According to HSE06 on r²SCAN+rVV10 geometries, a slab model of the orthorhombic Pca21 HfO<sub>2</sub> (100) surface (free-standing, 6 cation layers) (25 Å² surface cell with 2 O chemisorbed on each side in a peroxide configuration, polar along [001]) (remark: not checked against measurements; the k-mesh can miss a band edge) has an ionisation energy (mean of both faces) of 8.90 eV, an electron affinity (mean of both faces) of 3.87 eV and a theoretical band gap (counting any surface states) of 5.0 eV.